Crystal, Symmetry, Theory, net magnetic moment μ [μB/atom]
silver ruthenium bromide Ag2RuBr6, R-3, revTPSS, 0.22